Calculated properties

## Si(111), with one F on each top Si atom, etch step (*Si)3SiF + CF3(g) → (*Si)2SiF(CF3) + *Si• (CF3• breaking the Si-Si back bond), 1.15 nm² cell
r2SCAN+rVV10 results
remark: not checked against measurements; its electronic state is in doubt
energy change from the separated reactants to the product: -0.14 eV

## relaxed-Si$_{0.25}$Ge$_{0.75}$(001)/SiO$_2$ heterostructure, model's 5 Si atoms bonded to two Si, one Ge and one O in the Si0.25Ge0.75 in a stack
PBEsol on HSE06 geometries results
remark: atoms' shifts narrowly missed their lab check; one small model of the interface; the alloy is an ordered stand-in; the frozen core made Si's shifts 12% too large in test molecules
mean initial-state Si 2p BE shift vs. the mean line inside the Si$_{0.25}$Ge$_{0.75}$: 0.38 eV
minimum initial-state Si 2p core-level shift relative to the mean line inside the Si$_{0.25}$Ge$_{0.75}$: 0.32 eV
maximum Si 2p BE shift in the initial-state approximation, referenced to the mean BE inside the Si$_{0.25}$Ge$_{0.75}$: 0.52 eV

## glassy InGaZnO$_4$, O atom (bonded to 1 In and 2 Ga; 3.25 Å from the defect) at an O vacancy holding one H (charge -1; as H on metal; the missing O was bonded to 2 In and 1 Zn; nearest metals In at 1.9 Å, Zn at 2.2 Å, In at 2.2 Å, Ga at 3.3 Å and Ga at 3.6 Å)
LAK on r2SCAN geometries results
remark: such values missed their lab check; a learned potential made the glass; it may ionize in a larger cell; metals trap two of the electrons, and in HSE06 such forms are almost never as stable as charge +1; includes a lasting rearrangement of the glass
C_Q (e²qQ/h) of ¹⁷O: 4.56 MHz

## uncovered (111) face of rhodium, O atom (bonded to H and O, and to Rh of the surface) of intact adsorbed H2O2, adsorbate coverage of 1.01 per nm²
PBEsol ΔSCF on r2SCAN+rVV10 geometries results
remark: not checked against measurements; at best metastable, as a reacted form is lower
O 1s CLS (ref. O bonded to H and O in gaseous H$_2$O$_2$, work function of the adsorbate-free surface added): -2.64 eV